Calculations on Pd16B3 (C2/c) with r2SCAN, at 300 K with vibrations yield a r2SCAN volume at room temperature including vibrational effects of 14.07 A^3/atom.